DFT results

Hf3GeO8 in P-43m | r²SCAN (remark: signs depend on the cell's orientation) | ionic part of the EO coefficient r41: 0.98 pm/V
ZrSeS in P3m1, no. 156 | r²SCAN and r²SCAN+rVV10 (remark: signs depend on the cell's orientation) | ionic part of the EO coefficient r51: -3.56 pm/V | ionic part of the EO coefficient r22: -0.97 pm/V | ionic part of the EO coefficient r33: -0.81 pm/V | ionic part of the EO coefficient r13: 0.68 pm/V
Mg2TeSe in P3m1 | r²SCAN and r²SCAN+rVV10 (remark: signs depend on the cell's orientation) | ionic part of the EO coefficient r33: -1.70 pm/V | ionic part of the EO coefficient r13: 0.22 pm/V | ionic part of the EO coefficient r22: 0.06 pm/V | ionic part of the EO coefficient r51: 0.33 pm/V
ZnGaAlTeSe3 in P1, no. 1 | r²SCAN and r²SCAN+rVV10 (remark: signs depend on the cell's orientation) | ionic part of the EO coefficient r63: -0.25 pm/V | ionic part of the EO coefficient r41: -0.20 pm/V | ionic part of the EO coefficient r52: -0.21 pm/V | ionic part of the EO coefficient r11: -0.28 pm/V | ionic part of the EO coefficient r23: -0.22 pm/V | ionic part of the EO coefficient r53: -0.20 pm/V
Tl3V5O14 in P31m, no. 157 | r²SCAN (remark: signs depend on the cell's orientation) | ionic part of the EO coefficient r51: 7.60 pm/V | ionic part of the EO coefficient r13: 1.66 pm/V | ionic part of the EO coefficient r33: -4.64 pm/V | ionic part of the EO coefficient r11: 1.76 pm/V
CaB5O7F3 in Cmc21 | r²SCAN (remark: signs depend on the cell's orientation) | ionic part of the EO coefficient r51: 0.68 pm/V | ionic part of the EO coefficient r13: 0.46 pm/V | ionic part of the EO coefficient r33: -0.14 pm/V | ionic part of the EO coefficient r42: -0.05 pm/V | ionic part of the EO coefficient r23: 0.23 pm/V
Ga4GeS7 in Pc | r²SCAN (remark: signs depend on the cell's orientation) | ionic part of the EO coefficient r33: 4.41 pm/V | ionic part of the EO coefficient r51: 1.33 pm/V | ionic part of the EO coefficient r42: 0.12 pm/V | ionic part of the EO coefficient r13: -0.17 pm/V | ionic part of the EO coefficient r31: 0.41 pm/V | ionic part of the EO coefficient r23: -0.47 pm/V
LaTiSbO6 in P312, no. 149 | r²SCAN (remark: signs depend on the cell's orientation) | ionic part of the EO coefficient r22: -2.60 pm/V | ionic part of the EO coefficient r41: -1.88 pm/V
GeNb2O6 in R3 | r²SCAN (remark: signs depend on the cell's orientation) | ionic part of the EO coefficient r22: 6.68 pm/V | ionic part of the EO coefficient r51: -4.26 pm/V | ionic part of the EO coefficient r33: 1.92 pm/V | ionic part of the EO coefficient r11: -0.96 pm/V | ionic part of the EO coefficient r41: 0.53 pm/V | ionic part of the EO coefficient r13: 0.19 pm/V
In2S3 in Cm | r²SCAN and r²SCAN+rVV10 (remark: signs depend on the cell's orientation) | ionic part of the EO coefficient r62: 19.1 pm/V | ionic part of the EO coefficient r11: 6.83 pm/V | ionic part of the EO coefficient r21: 5.40 pm/V | ionic part of the EO coefficient r31: 1.50 pm/V | ionic part of the EO coefficient r53: -0.04 pm/V | ionic part of the EO coefficient r23: -1.78 pm/V
neodymium formate (Nd(HCO2)3) in R3m, no. 160 | r²SCAN (remark: signs depend on the cell's orientation) | ionic part of the EO coefficient r22: -1.55 pm/V | ionic part of the EO coefficient r51: -1.82 pm/V | ionic part of the EO coefficient r33: 0.80 pm/V | ionic part of the EO coefficient r13: -0.75 pm/V
As2Te2O9 in Cc, no. 9 | r²SCAN (remark: signs depend on the cell's orientation) | ionic part of the EO coefficient r33: 3.95 pm/V | ionic part of the EO coefficient r31: -1.68 pm/V | ionic part of the EO coefficient r62: -0.85 pm/V | ionic part of the EO coefficient r23: -1.19 pm/V | ionic part of the EO coefficient r53: -0.57 pm/V | ionic part of the EO coefficient r21: -0.39 pm/V